Calculated properties

Calculations on an N vacancy plus F close to the interface between Al2O3 and the (0001) face of GaN (N-face GaN(000-1)/Al2O3, interface no. 2, 6.2 Å on the GaN side) with TASK (remark: one site in one model; shallow levels aren't counted) yield a stable charge state q at EF = EV (GaN) of 2 e and a stable charge q at the GaN conduction-band edge Fermi level position of 0.00 e.